First-principles data

HSE06+D3 predicts that a free-standing 2D crystal of C3NH5Br (P-1) (number of layers: 2) has a calculated smallest direct gap of 4.951 eV. GW (G₀W₀@r²SCAN) gives Sn3O4(100) surface (Pbam) (10.9 Å thick film) a calculated smallest direct gap of 2.334 eV. HISS predicts that the (11-20) surface of SrSn2Te3 (P-3m1) (9.0 Å film) has a calculated smallest direct gap of 2.002 eV. HSE gives Li2CaBr4(110) surface (C2/m) (12.1 Å thick film) a calculated smallest direct gap of 5.646 eV. HSEsol predicts that Cu2CdSiS2Te2 (Fmm2) has a calculated smallest direct gap of 1.189 eV. rev-vdW-DF2 gives a free-standing 2D crystal of Tl5InS4 (C2/m) (number of layers: 2) a calculated smallest direct gap of 0.943 eV. HSEsol predicts that RbKAu2 (Amm2) has a calculated smallest direct gap of 0.241 eV. GGA-PBEsol predicts that Rb2TeBr4I2 (I4/m) has a calculated smallest direct gap of 2.051 eV. HSE gives ZnO2(001) surface (Pa-3) (7.3 Å thick film) a calculated smallest direct gap of 4.032 eV. HSE gives SrBe2PAs(100) surface (I4mm) (3.7 Å thick film) (remark: doubtful: the cells may differ in a second way, such as a distortion that only some of them made, so their differences needn't come from the stated change) a calculated smallest direct gap of 2.094 eV. HSE predicts that BaPdS2 (Cmcm) has a calculated smallest direct gap of 1.493 eV. HSE predicts that AcGaF6(11-20) surface (R-3m) (10.7 Å thick film) has a calculated smallest direct gap of 8.375 eV. N12-SX predicts that InGa2Al3P6(100) surface (C2) (17.6 Å thick film) has a calculated smallest direct gap of 1.925 eV. r²SCAN predicts that a film with its surfaces parallel to the (10-11) planes of AlP3 (≈10 Å thick, Al → In substitution at the outermost Al sites) has a calculated smallest direct gap of 1.277 eV. HSE gives NaTlO2(101) surface (I41/amd) (8.5 Å thick film) a calculated smallest direct gap of 2.378 eV. HSE gives Ga6P5Sb(010) surface (Cm) (5.9 Å thick film) a calculated smallest direct gap of 0.442 eV. HISS+SOC predicts that the (010) surface of MgCdS2 (Pmc21) (14.1 Å film) has a calculated smallest direct gap of 3.776 eV. HSE gives a free-standing 2D crystal of CaPb2O2Cl2 (C2/m) (number of layers: 2) a calculated smallest direct gap of 3.750 eV. GGA-PBEsol predicts that a (110) film of ZrPtZnIn (about 9 Å thick, with Al for the outermost In) (remark: doubtful: the gap is so narrow that the bands may be crossed or inverted) has a calculated smallest direct gap of 0.022 eV. HSE12s predicts that CaCu2GeSe4(100) surface (I-42m) (6.1 Å thick film) has a calculated smallest direct gap of 1.993 eV. HSE06@PBE gives MgPbSSe(11-20) surface (P-6m2) (5.9 Å thick film) a calculated smallest direct gap of 1.197 eV. HSE predicts that a (100) film of CaBi2F8 (about 8 Å thick (on the ordered crystal's own axes), with Cl for the outermost F) has a calculated smallest direct gap of 1.726 eV. LDA predicts that BaAg2GeS4(001) surface (I222) (4.0 Å thick film) has a calculated smallest direct gap of 1.992 eV. HSE predicts that the (110) surface of SrScCuSeTe2 (Cmcm) (4.0 Å film) has a calculated smallest direct gap of 1.769 eV. SCAN+rVV10 gives Pb3CdS2Se2 (R-3m) a calculated smallest direct gap of 0.846 eV. LDA gives a free-standing 2D crystal of SnSSe (P63mc) (number of layers: 2) a calculated smallest direct gap of 1.022 eV. HSE06+D3 gives a free-standing 2D crystal of MoSTe (Pmmn) (number of layers: 2) a calculated smallest direct gap of 1.635 eV. HSE06@PBE gives the (100) surface of Cd2SeTe (Pmn21) (4.5 Å film) a calculated smallest direct gap of 2.662 eV. HSE12s gives Na2TiO3(001) surface (C2/c) (7.5 Å thick film) a calculated smallest direct gap of 5.062 eV. AM05 predicts that Cs5AuBr4(110) surface (I4/mmm) (14.4 Å thick film) has a calculated smallest direct gap of 3.182 eV. HSE predicts that SrCF(010) surface (C2/m) (8.1 Å thick film) has a calculated smallest direct gap of 4.587 eV. HISS predicts that a free-standing 2D crystal of RhPCl2 (P3m1) (thickness 1 layer) has a calculated smallest direct gap of 4.307 eV.